SnWS4 [Imma]
functional: MACE-MPA-0 (machine-learned potential)
cell volume per atom: 22 Å3/atom

In₅Al₂P₄As₃ [R3m]
functional: GFN1-xTB (tight binding)
cell volume per atom: 25 Å3/atom